Calculated properties

Q: What does r2SCAN+rVV10 give for the reaction O(surface) + 2 HF(g) → 2 F(surface) + H2O(g) on initially bare rutile SnO2(110), after replacing 7.0 O per nm² by 2 F each (1.29 nm² cell) (remark: not checked against measurements; a rebuilt layer, which a real surface needn't reach; sensitive to the slab's thickness)?
A: The cumulative average reaction energy up to this coverage, starting from zero is -1.35 eV and the mean differential reaction energy over the coverage step from 4.7 per nm² to this coverage is -0.35 eV.

Task: estimate the DFT-r2SCAN result for antipolar orthorhombic (Pbca) Hf0.5Zr0.5O2 with Ce on 12.5% of the cation sites (clamped to the polar phase's (001) plane at 0% biaxial strain, in its own lowest orientation, one quasi-random Hf14Zr14Ce4O64 cell) (remark: not checked against measurements).
Answer: shortest lattice parameter of the pseudocubic cell 5.089 Å, intermediate axis length of the pseudocubic unit cell 5.105 Å and largest of the three pseudocubic cell lengths 5.305 Å

Task: estimate the HSE06+D3(BJ) result for an O vacancy in the near-interface region of amorphous HfO2 on a single WS2 layer (at a depth of 5.2 Å in amorphous HfO2 from interface 1, 4-fold coordinated by Hf) (remark: one site in one model; one charge is only metastable; includes a wider rearrangement of the stack; not converged with the cell's size; a lower structure may be missing; this method missed its lab check; includes rebonding).
Answer: offset ΔQ of the potential energy minima in the configuration coordinate diagram, +2/+1 33.9 amu^½ Å

Task: estimate the DFT-r2SCAN result for an O atom (bonded to 3 Ga at 1.80 to 1.89 Å) in amorphous Ga2O3 (defect-free, melt-quenched sample 8) (remark: such values missed their lab check; a learned potential made the glass).
Answer: ¹⁷O C_Q 4.45 MHz and electric field gradient asymmetry parameter 0.52

Task: estimate the RPBE//r2SCAN+rVV10 result for the etch reaction CoO(s) + 2 H(Me2amd)(g) → Co(Me2amd)2(g) + H2O(g) (Me2amd = N,N'-dimethylacetamidinate) of periodic bulk crystal of CoO (Fm-3m) (remark: only r2SCAN+rVV10 has a lab check's verdict; another spin state is close in energy).
Answer: overall reaction energy per removed atom 0.21 eV

Q: What does PBEsol on HSE06 geometries give for a Hf dopant on a Zr site adjacent to a Ge dopant on a Zr site (HfZr–GeZr) in monoclinic zirconium dioxide (q = +1, S = 1/2, approximately C1 symmetry)?
A: The net spin magnetization summed over all Ge sites is 0.00 electrons, the net spin magnetization summed over all Hf sites is -0.01 electrons, the net spin magnetization summed over all O sites is 1.03 electrons and the net spin magnetization summed over all Zr sites is -0.01 electrons.

Q: What does DFT-PBEsol give for a 5-atom Ni cluster on β-Si3N4(10-10) with 4.5 NH2 and 4.5 NH per nm² (unreacted with the surface) (remark: the same calculation in r2SCAN+rVV10 missed its lab check; an atom lies within the surface; rests on an intact structure that is metastable against reacting with the surface; the program warned about an electronic state; the flat form isn't level)?
A: The energy difference between heaped or upright and flat-lying structures (former minus latter) is -1.19 eV.

Q: What does DFT-HSE06 give for Cr on In's site in zinc-blende InP (F-43m) (in its lowest form at each charge)?
A: The (+1/0) charge transition level above the VBM at -1.5% hydrostatic volume change is 0.230 eV, the (+1/0) charge transition level above the VBM at +1.5% hydrostatic volume change is 0.224 eV, the thermodynamic transition level +1/0 above the valence band edge for -2% biaxial strain on (001), in the most stable defect orientation is 0.059 eV, the thermodynamic transition level +1/0 above the valence band edge for +2% biaxial strain on (001), in the most stable defect orientation is 0.036 eV, the (+1/0) charge transition level above the VBM at -1% strain under uniaxial stress along [110], most favorable defect orientation is 0.165 eV and the (+1/0) charge transition level above the VBM at +1% strain under uniaxial stress along [110], most favorable defect orientation is 0.150 eV.

Q: What does DFT-r2SCAN give for an O atom (bonded to 1 Ga and 2 Zn; to 1 Ga and 3 Zn without the defect; 3.72 Å from the defect) at interstitial H (charge -1; as H on metal; nearest metals Ga at 1.6 Å, Zn at 2.3 Å, Zn at 2.4 Å, Ga at 2.7 Å and Zn at 3.1 Å) in a-InGaZnO (In:Ga:Zn = 1:3:2) (remark: such values missed their lab check; a learned potential made the glass; usually not the lowest form at this charge)?
A: The ¹⁷O C_Q is 3.89 MHz and the electric field gradient asymmetry parameter is 0.14.

Q: What does HSE06 on r2SCAN geometries give for an O atom (bonded to 2 In and 1 Ga; 2.77 Å from the defect) at an O vacancy holding one H (charge -1; as H on metal; the missing O was bonded to 2 In and 1 Ga; nearest metals In at 1.6 Å, In at 2.1 Å, Ga at 2.4 Å, Zn at 3.6 Å and In at 3.9 Å) in amorphous In-Ga-Zn oxide (In:Ga:Zn = 10:1:1) (remark: such values missed their lab check; a learned potential made the glass; it may ionize in a larger cell; metals trap two of the electrons, and in HSE06 such forms are almost never as stable as charge +1)?
A: The ¹⁷O C_Q is -2.79 MHz.

Q: What does HSE06-D3(BJ) on r2SCAN+rVV10 geometries give for a bilayer of BiTeCl (Te-Bi-Cl from the bottom) in AbC BcA stacking (sites lettered from the bottom, anions in capitals) (remark: not checked against measurements; sensitive to the layer spacing, which this method didn't relax)?
A: The interlayer sliding energy measured from the AbC AbC registry is 9.94 meV per unit cell.

Q: What does DFT-r2SCAN give for one impact of a neutral 25 eV Ar atom on clean amorphous Al2O3 surface (normal impact, 0.1 Å off the highest Al site, straight-line path 0.10 Å from an Al 0.5 Å beneath the top and 1.69 Å from an O at the top, slab temperature 0 K) (remark: not checked against measurements; one trajectory, not a mean; a learned potential made the glass)?
A: The total-energy difference, final state (relaxed slab, departed species at rest) minus initial state (undisturbed slab, free projectile) is 0.46 eV.

Task: estimate the RPBE//rev-vdW-DF2 result for adsorbed CH3CH2CH on the Al/Cu-terminated (001) facet of the η2 phase of CuAl (lattice parameters a > c > b) (remark: the same calculation in rev-vdW-DF2 missed its lab check).
Answer: formation energy (reference species: CH4(g), H2(g)) 2.75 eV

Q: What does harmonic transition-state theory on RPBE//rev-vdW-DF2 give for the reaction H2* + Br* → HBr* + H* on Hf/N-terminated HfN(100) (remark: a lower path, on which other bonds change too, may exist; freeing the products takes more than this barrier; the path's real top is probably higher; probably too high; only an estimate, as no saddle converged; a reactant or product has no intact minimum)?
A: The log10 k_fwd (s⁻¹ per site, unit coverages) at 200 °C is -7.6, the log10 k_fwd (s⁻¹ per site, unit coverages) at 300 °C is -4.1 and the log10 k_fwd (s⁻¹ per site, unit coverages) at 400 °C is -1.6.

Q: What does RPBE give for O diffusion along the Σ11 symmetric tilt grain boundary of fcc Au with boundary plane (113) and tilt axis [1-10] (remark: the same calculation in r2SCAN missed its lab check)?
A: The relative energy of substitutional O, referenced to the most stable O state there is 0.17 eV and the energy difference between interstitial O and the most stable state of O there is 0.00 eV.

Task: estimate the DFT-r2SCAN result for Mg-doped InAlP2 (P-4m2, 1.4×10²¹ cm⁻³, 12.5% of Al sites substituted) (ordered alloy, periodic dopants in charge state q = 0, undoped lattice parameters from r2SCAN) (remark: not checked against measurements).
Answer: mean stress-free linear lattice strain 0.366 %, relative c-axis expansion expected on cell optimization 0.254 %, relative change in lattice parameter perpendicular to c at zero stress 0.422 %, ratio of linear lattice strain to dopant concentration, ε/N 2.69 Å3 and calculated change in E_g due only to the lattice strain from the dopants 0.025 eV

Q: What does rev-vdW-DF2//r2SCAN+rVV10 give for the etch step CHF3(g) → CHF2 (on 1 As) + F (on 1 In) (CHF3 breaking its C-F bond) on bare InAs(110) slab (1.57 nm² surface cell) (remark: not checked against measurements)?
A: The reactant adsorption energy (negative if bound) is -0.23 eV and the ΔE (separated reactants → product) is -0.44 eV.

Task: estimate the DFT-HSE06 result for a Si vacancy near the interface of SiO2 on the polar faces of 4H-SiC (model 3) (3.2 Å into the 4H-SiC from interface 1, the Si face, (0001), of 4H-SiC against SiO2, at a site bonded to 4 C) (remark: one site in one model; the defect moves or rebonds away from this site; a broken-symmetry spin state; this method missed its lab check).
Answer: ε(0/-1) − E_VBM, a-SiO2 4.33 eV and separation between the amorphous SiO2 conduction-band edge and the 0/-1 trap level, E_C − E_t 3.14 eV

Q: What does DFT-r2SCAN give for Bi impurity in palladium silicide (P-62m) (rich limits from the elemental reference phases or the onset of spontaneous vacancy formation, neglecting secondary compound phases) (remark: this method missed its lab check; this route is in doubt)?
A: The equilibrium activation energy for diffusion by the Pd vacancy mechanism, relative to its most stable site (Pd-rich limit) is 5.20 eV and the Q (V_Pd mechanism, equilibrium, Si-rich, from the most stable site) is 1.33 eV.

Task: estimate the r2SCAN on HSE06 geometries result for a Ti dopant on an Al site adjacent to a Si dopant on an Al site (TiAl–SiAl) in aluminum nitride (charge -1, spin 3/2, about C1 symmetry, nucleus: N with 4 Al at 1.85 to 1.91 Å, 3.51 Å from the atom with the most spin).
Answer: ¹⁴N quadrupole coupling constant e²qQ/h -0.16 MHz and net unpaired spin inside the atomic Voronoi polyhedron 0.083 electrons

Task: estimate the r2SCAN+rVV10 on rev-vdW-DF2 geometries result for an ordered monolayer of the phosphonic acid C8H19O3P (R-PO(OH)2 → RPO3H* + ½ H2, R = octyl) on bare Ti(0001) (remark: not checked against measurements; r2SCAN+rVV10's magnetism here may be an artefact; a small difference, which magnifies errors; at one density or more, a packing with broken molecules is lower, so the layer may not last; at one density or more, without spin, though the layer may be magnetic; at one density or more, a packing that reacted further is lower, so the layer may not last).
Answer: energy change per molecule added on taking the packing density from 3.37 to 3.85 per nm² (negative if energy is released) -4.2 eV

Task: estimate the ωB97M-V//ωB97X-D3(BJ) result for gaseous Zr(GeH3)Cl3 (name: trichloro(germyl)zirconium) (remark: not checked against measurements).
Answer: adiabatic ionization energy (rearranged cation) 8.84 eV

Task: estimate the ωB97M-V/C-PCM//B3LYP-D4 result for silicon–oxygen bond rupture by F⁻ in water for the SiF3–OTi(OH)3 cluster representing titanium silicate (microsolvated by 3 extra waters, 1 mol/L etchant, associative route) (remark: this method missed its lab check; the change with temperature is unreliable; the metal has fewer neighbors than in many solids, so may react far more easily than its film; the metal may hold too few waters; forms with a further bridge, which can be much lower, were left out).
Answer: log₁₀(k_TST/s⁻¹) per bond (80 °C, [etchant] = 1 M) 5.4

Q: What does harmonic transition-state theory on optB88-vdW//rev-vdW-DF2 give for the reaction O2* → 2 O* on Rh(111) precovered with 9.9 CO per nm² (1.01 nm² cell) (remark: the same calculation in rev-vdW-DF2 missed its lab check on clean surfaces' barriers)?
A: The log10 of the forward rate constant in s⁻¹ at 200 °C is 11.5, the log10 of the forward rate constant in s⁻¹ at 300 °C is 11.7, the log10 of the forward rate constant in s⁻¹ at 400 °C is 11.9 and the log10 of the reverse rate constant in s⁻¹ at 300 °C, per site at unit coverages is -8.4.